DFT results

1. Cu3AsS4 (I-42m), Ni on the Cu site (Ni_Cu) (site 1 of 2), 1 in 15: HSE electronic density of states near the Fermi level (within about 0.4 eV) 0.072 states/eV per atom